Calculated properties

When the reaction RuCp2 → C10H9Ru* + H* (by C-H scission; RuCp2 = bis(cyclopentadienyl)ruthenium) on bare iridium(111) (1.02 nm² supercell, gas pressure 10 Pa) is calculated with transition-state theory on rev-vdW-DF2//r2SCAN+rVV10 (remark: this method missed its lab check on sticking probabilities; a higher saddle may lie on the way), the log10 kr (reverse reaction, kr in s⁻¹) at 250 °C is 1.9 and the log10 of the reactive sticking probability at 250 °C is 0.0.

When the reaction Ru(EtCp)2 → Ru(EtCp)* + EtCp* (Ru(EtCp)2 = bis(ethylcyclopentadienyl)ruthenium) on bare amorphous HfO2 (1.19 nm² cell, gas at 10 Pa) is calculated with transition-state theory on ωB97M-V//r2SCAN+rVV10 (remark: r2SCAN+rVV10 missed its lab check on sticking probabilities; a lower path may exist; one patch of a glass that a learned potential made), the log10 kr (reverse reaction, kr in s⁻¹) at 250 °C is -4.7.

We ran transition-state theory on rev-vdW-DF2//r2SCAN+rVV10 on the reaction Ru(PhEt)(Et-chd) → Ru(PhEt)* + Et-chd (Ru(PhEt)(Et-chd) = (1-ethyl-1,4-cyclohexadiene)(ethylbenzene)ruthenium) on Si(100)-(2×1), with one Cl on each dimer atom (1.18 nm² cell, gas at 10 Pa) (remark: this method missed its lab check on sticking probabilities; a lower path may exist; a spin crossing wasn't calculated; crowded by its periodic images) and found that its log10 kr (reverse reaction, kr in s⁻¹) at 250 °C is 7.4 and its log10 of the reactive sticking probability at 250 °C is -18.8.

We ran transition-state theory on optB88-vdW//r2SCAN+rVV10 on the reaction C11H19O2* + H2 → Hthd + H* at a full inhibitor layer of 2,2,6,6-tetramethyl-3,5-heptanedione (enol) (bound by Hthd → C11H19O2* + ½ H2; 1.3 per nm²) on bare molybdenum(110) (1.54 nm² supercell, gas pressure 10 Pa) (remark: r2SCAN+rVV10 missed its lab check on layers' densities and losses; a higher saddle may lie on the way) and found that its log10 kr (reverse reaction, kr in s⁻¹) at 250 °C is 9.4 and its log10 of the reactive sticking probability at 250 °C is -25.1.